Computed values

Pt5Se4(001) (P21/c) on a LaInO3(100) (Pnma) substrate was studied in r2SCAN+rVV10 with HSE06 band edges (remark: this method failed a lab check: a barrier's change between two metals on one substrate), where its n-type Schottky barrier equals 2.06 eV and its p-type Schottky barrier equals 2.29 eV. Within DFT (r2SCAN), crystalline MoAlN2 on amorphous Al2O3 with 4.5 O/nm² between them (remark: a learned potential made the glass) is found to have a work function Φ of the detached electrode of 5.444 eV. Within r2SCAN+rVV10, I4/mmm MoSi2(001) on Pm-3m ThTe(110) is found to have a separation work of 2.44 J m⁻², a minimum interfacial distance of 2.92 Å and a ΔΦ (MoSi2 relative to ThTe) of 2.00 eV. LaCuOSe(101) (P4/nmm) covered by C(110) (Fd-3m) was studied in r2SCAN+rVV10 with HSE06 band edges, where its valence-band offset (C minus LaCuOSe) equals -0.81 eV and its conduction-band offset (C minus LaCuOSe) equals 1.88 eV. Within r2SCAN+rVV10, F-43m CdS(110) on P-4m2 AlInAs2(100) [zincblende (110)], fit 3 (remark: this method missed its lab check) is found to have a valence-band offset (CdS minus AlInAs2) of -1.07 eV and a conduction-band offset (CdS minus AlInAs2) of -0.69 eV. Within r2SCAN with HSE06 band edges, RuB2 on Ge(111) (remark: this method failed its lab check) is found to have an n-type Schottky barrier of 0.67 eV and a p-type Schottky barrier of -0.01 eV. Pb3O4(100) (Pbam) covered by BeSe(100) (F-43m) was studied in r2SCAN+rVV10 with HSE06 band edges, where its valence-band offset (BeSe minus Pb3O4) equals 0.76 eV and its conduction-band offset (BeSe minus Pb3O4) equals 2.36 eV. Within r2SCAN+rVV10, the GaAs(110) (F-43m)/Si3N4(10-10) (P31c) interface is found to have a separation work of 1.35 J m⁻², a minimum interfacial distance of 1.91 Å and an interface dipole potential of 0.36 eV. NiAl(110) on CaO(001) (rock salt structure) was studied in r2SCAN+rVV10 (remark: this method failed a lab check: a work of adhesion's change between two substrates), where its ideal work of separation (W_sep) equals 1.00 J m⁻², its work of adhesion (limited to the metal's work of cohesion) equals 1.00 J m⁻² and its equilibrium wetting angle θ_eq equals 120 °. Within r2SCAN+rVV10, Mo(110) bonded to WO2(100) is found to have an ideal work of separation (W_sep) of 2.81 J m⁻², a work of adhesion (limited to the metal's work of cohesion) of 2.81 J m⁻², an equilibrium wetting angle θ_eq of 100 ° and an interlayer distance at the interface of 1.82 Å. the Er2O2Se(0001) (P-3m1)/CaF2(111) (Fm-3m) interface was studied in r2SCAN+rVV10, where its separation work equals 1.80 J m⁻², its minimum interfacial distance equals 2.23 Å and its interface dipole potential equals 0.19 eV. Within r2SCAN+rVV10, the Ni2Si(100) (Pnma)/BAs(110) (F-43m) interface (remark: this method failed a lab check: work of separation) is found to have a separation work of 2.24 J m⁻². ZnO(000-1) with an In overlayer was studied in r2SCAN with HSE06 band edges (remark: this method failed its lab check), where its n-type Schottky barrier equals 0.13 eV and its p-type Schottky barrier equals 2.37 eV. Experiment gives In on ZnO a Schottky barrier for electrons of 0.3 eV (300 K). Within r2SCAN+rVV10 with HSE06 band edges, R-3m B(11-20) on Pm-3m ScF3(110) is found to have a valence-band offset (B minus ScF3) of 7.39 eV and a conduction-band offset (B minus ScF3) of 0.65 eV. AlGaN2(10-10) with a Hf overlayer was studied in DFT (r2SCAN), where its interfacial energy equals -1.71 J m⁻². Au(001) on LaAlO3(11−20) (rhombohedral perovskite structure) was studied in r2SCAN+rVV10 (remark: this method failed a lab check: a work of adhesion's change between two substrates), where its ideal work of separation (W_sep) equals 0.94 J m⁻², its work of adhesion (limited to the metal's work of cohesion) equals 0.94 J m⁻² and its equilibrium wetting angle θ_eq equals 109 °. Within HSE06+SOC, a CdMgS (Cd content 93.75%)/InGaP (In content 75%) heterostructure grown on Cd0.9375Mg0.0625S(110) (remark: this method failed a lab check: barrier for electrons) is found to have a conduction-band offset (In0.75Ga0.25P minus Cd0.9375Mg0.0625S) of 0.183 eV. Within r2SCAN+rVV10 with HSE06 band edges, I4/mmm KAgO(110) on Cmcm InPO4(010) is found to have a valence-band offset (KAgO minus InPO4) of 3.08 eV and a conduction-band offset (KAgO minus InPO4) of 1.51 eV. Within r2SCAN+rVV10, the KH(100) (Fm-3m)/TiO2(100) (P42/mnm) interface is found to have a separation work of 0.25 J m⁻², a minimum interfacial distance of 2.78 Å and an interface dipole potential of -1.42 eV. Within a dielectric-dependent hybrid+SOC, a SrHfO3/KTa0.25Nb0.75O3 heterostructure grown on SrHfO3(001) (remark: this method failed a lab check: barrier for electrons) is found to have a conduction-band offset (KTa0.25Nb0.75O3 minus SrHfO3) of -2.903 eV. silicon substituted for gallium at the interface of InAs grown on GaSb(001) (1.33×10¹⁴ cm⁻²) was studied in hybrid DFT (HSE06), where its site energy when replacing gallium in the interior of GaSb, with the main interface site taken as zero equals 0.04 eV, its E(Ga site, 4th atomic layer of GaSb) − E(main interface site) equals 0.03 eV and its relative energy (Ga site in the 2nd atomic layer of GaSb vs. main interface site) equals 0.00 eV. an a-SiO2/mostly crystalline HfO2 interface with a 75/25 Sr/Eu mixed-oxide layer was studied in DFT (r2SCAN) (remark: a learned potential made the glass), where its change in threshold voltage equals -1.008 V, its additional thickness equals 2.528 Å and its energy relative to the crystalline oxide, normalised per cation equals -0.877 eV. Cu3Au(111) bonded to corundum-type Al2O3(0001) was studied in r2SCAN+rVV10 (remark: this method failed a lab check: a work of adhesion's change between two substrates), where its ideal work of separation (W_sep) equals 1.25 J m⁻², its work of adhesion (limited to the metal's work of cohesion) equals 1.25 J m⁻² and its equilibrium wetting angle θ_eq equals 104 °. the PtIn2(110) (Fm-3m)/CuS2(110) (Pa-3) interface was studied in r2SCAN+rVV10, where its separation work equals 1.29 J m⁻², its minimum interfacial distance equals 2.37 Å and its ΔΦ (PtIn2 relative to CuS2) equals -1.05 eV. Y(0001) bonded to B-ended TiB2(0001) was studied in r2SCAN+rVV10, where its ideal work of separation (W_sep) equals 5.10 J m⁻², its work of adhesion (limited to the metal's work of cohesion) equals 2.42 J m⁻², its equilibrium wetting angle θ_eq equals 0 ° and its interlayer distance at the interface equals 1.95 Å. Within r2SCAN with hybrid band edges, a film of amorphous Hf0.9Al0.1O1.67N0.19 on GaN (remark: a learned potential made the glass; this method failed a lab check: barrier for electrons) is found to have a conduction-edge offset (Hf0.9Al0.1O1.67N0.19 relative to GaN) of 1.583 eV. Within r2SCAN+rVV10, 1L SnSe in contact with Sb(0001) is found to have an unrelaxed work of adhesion of 0.364 J m⁻², an equilibrium interlayer distance d_eq of 3.193 Å, a WF of the contact of 4.161 eV and a vacuum level (VL) shift due to the added sheet of -0.011 eV. ZnO(000-1) with a ScAu overlayer was studied in DFT (r2SCAN), where its interfacial energy equals -3.94 J m⁻². Within r2SCAN+rVV10 with HSE06 band edges, Co(0001) on HfO2(210) (polar orthorhombic hafnia structure) is found to have an n-type Schottky barrier of 2.64 eV. a film of amorphous Ta2O5 on GaSb was studied in dielectric-dependent PBE0 (remark: a learned potential made the glass; this method failed its lab check), where its calculated band-gap energy of the gate insulator equals 5.679 eV. Zn0.8125Cd0.1875Se/MgS0.5Se0.5 on Zn0.8125Cd0.1875Se(001) was studied in HSE06+SOC, where its conduction-band offset (MgS0.5Se0.5 minus Zn0.8125Cd0.1875Se) equals 0.712 eV, its valence-band offset (Zn0.8125Cd0.1875Se minus MgS0.5Se0.5) equals 1.072 eV, its calculated bandgap of Zn0.8125Cd0.1875Se equals 2.071 eV and its calculated bandgap of MgS0.5Se0.5 equals 3.855 eV. Within r2SCAN+rVV10, Cd(0001) on TiO2(101) (rutile structure) (remark: this method failed a lab check: a work of adhesion's change between two substrates) is found to have an ideal work of separation (W_sep) of 0.64 J m⁻² and a work of adhesion (limited to the metal's work of cohesion) of 0.64 J m⁻².